Computed values

When gaseous CoCp(CNMe) (name: (cyclopentadienyl)(methyl isocyanide)cobalt) is calculated with ωB97M-V//ωB97X-D3(BJ), the energy change of the cation on relaxation from the neutral geometry is -0.19 eV.
When gaseous Y(SH)2 (name: bis(sulfanyl)yttrium) is calculated with ωB97M-V//ωB97X-D3(BJ), the energy change of the cation on relaxation from the neutral geometry is -0.19 eV and the energy change on structural relaxation of the anion after vertical electron attachment is -0.15 eV.
When gaseous Si(nPr)F2 (name: difluoro(propyl)silicon) is calculated with ωB97M-V//ωB97X-D3(BJ), the energy change of the cation on relaxation from the neutral geometry is -1.40 eV and the energy change on structural relaxation of the anion after vertical electron attachment is -0.72 eV.
We ran ωB97M-V//ωB97X-D3(BJ) on gaseous SiMe2(OtBu) (name: (tert-butoxo)dimethylsilicon) and found that its energy change of the cation on relaxation from the neutral geometry is -1.28 eV and its energy change on structural relaxation of the anion after vertical electron attachment is -0.61 eV.
When gaseous CoCp(CO)(PH3) (name: carbonyl(cyclopentadienyl)(phosphine)cobalt) is calculated with ωB97M-V//ωB97X-D3(BJ), the energy change of the cation on relaxation from the neutral geometry is -0.44 eV.
We ran ωB97M-V//ωB97X-D3(BJ) on gaseous AlCl(NHMe) (name: chloro(methylamido)aluminium) and found that its energy change of the cation on relaxation from the neutral geometry is -1.00 eV and its energy change on structural relaxation of the anion after vertical electron attachment is -0.46 eV.
We ran ωB97M-V//ωB97X-D3(BJ) on gaseous SiH3F (name: fluorosilane) and found that its E_cation(relaxed, weakly bound fragments) − E_cation(neutral geometry) is -1.47 eV.
When gaseous GeHEt3 (name: triethylgermane) is calculated with ωB97M-V//ωB97X-D3(BJ), the energy change of the cation on relaxation from the neutral geometry is -0.90 eV.
When gaseous ReS2 (name: rhenium disulfide) is calculated with ωB97M-V//ωB97X-D3(BJ) (remark: a ground state's spin is unsure), the energy change of the cation on relaxation from the neutral geometry is -0.37 eV.
We ran ωB97M-V//ωB97X-D3(BJ) on gaseous SnCl2(PMe3) (name: dichloro(trimethylphosphine)tin) and found that its energy change of the cation on relaxation from the neutral geometry is -0.46 eV.
When gaseous SnH2(OH2) (name: aquadihydridotin) is calculated with ωB97M-V//ωB97X-D3(BJ), the E_cation(relaxed, weakly bound fragments) − E_cation(neutral geometry) is -1.14 eV and the energy of the optimised anion (weakly bound fragments) relative to the anion at the neutral geometry is -0.96 eV.
When gaseous LiBr (name: lithium bromide) is calculated with ωB97M-V//ωB97X-D3(BJ), the energy change of the cation on relaxation from the neutral geometry is -0.23 eV and the energy change on structural relaxation of the anion after vertical electron attachment is -0.04 eV.
When gaseous HfF3(NH3) (name: amminetrifluorohafnium) is calculated with ωB97M-V//ωB97X-D3(BJ), the energy change of the cation on relaxation from the neutral geometry is -1.13 eV and the energy change on structural relaxation of the anion after vertical electron attachment is -0.15 eV.
When gaseous ScCl3(NH3) (name: amminetrichloroscandium) is calculated with ωB97M-V//ωB97X-D3(BJ), the energy change of the cation on relaxation from the neutral geometry is -0.81 eV and the energy change on structural relaxation of the anion after vertical electron attachment is -0.51 eV.
When gaseous BrCl (name: bromine monochloride) is calculated with ωB97M-V//ωB97X-D3(BJ), the energy change of the cation on relaxation from the neutral geometry is -0.10 eV and the energy change on structural relaxation of the anion after vertical electron attachment is -1.47 eV.
We ran ωB97M-V//ωB97X-D3(BJ) on gaseous SiH3Et (name: ethylsilane) and found that its energy change of the cation on relaxation from the neutral geometry is -1.02 eV.
We ran ωB97M-V//ωB97X-D3(BJ) on gaseous SnMe2(SiH3) (name: dimethyl(silyl)tin) and found that its energy change of the cation on relaxation from the neutral geometry is -0.83 eV and its energy change on structural relaxation of the anion after vertical electron attachment is -0.67 eV.
When gaseous ZnMe(tBu) (name: (tert-butyl)(methyl)zinc) is calculated with ωB97M-V//ωB97X-D3(BJ), the energy change of the cation on relaxation from the neutral geometry is -0.60 eV.
We ran ωB97M-V//ωB97X-D3(BJ) on gaseous AlMe(SiH3) (name: methyl(silyl)aluminium) and found that its energy change of the cation on relaxation from the neutral geometry is -0.87 eV and its energy change on structural relaxation of the anion after vertical electron attachment is -0.44 eV.
When gaseous SnH2Et2 (name: diethyldihydridotin) is calculated with ωB97M-V//ωB97X-D3(BJ), the energy change of the cation on relaxation from the neutral geometry is -0.85 eV.
We ran ωB97M-V//ωB97X-D3(BJ) on gaseous InBr3(NHMe2) (name: tribromo(dimethylamine)indium) and found that its E_cation(relaxed, weakly bound fragments) − E_cation(neutral geometry) is -0.97 eV and its energy change on structural relaxation of the anion after vertical electron attachment is -1.32 eV.
When gaseous SiH2Et (name: ethyldihydridosilicon) is calculated with ωB97M-V//ωB97X-D3(BJ), the energy change of the cation on relaxation from the neutral geometry is -1.02 eV and the energy change on structural relaxation of the anion after vertical electron attachment is -0.50 eV.
We ran ωB97M-V//ωB97X-D3(BJ) on gaseous AlH3(PH3) (name: trihydrido(phosphine)aluminium) and found that its energy change of the cation on relaxation from the neutral geometry is -1.15 eV.
We ran ωB97M-V//ωB97X-D3(BJ) on gaseous In(EtCp)Me (name: (ethylcyclopentadienyl)(methyl)indium) and found that its energy change of the cation on relaxation from the neutral geometry is -0.88 eV and its E_anion(relaxed) − E_anion(vertical attachment) for an anion that rearranges is -0.64 eV.